Calculated properties

1. TiC (space group P6/mmm), on the lattice of TiO: HSE06 density of states N(E) averaged over approximately EF ± 0.2 eV 0.517 states/eV per atom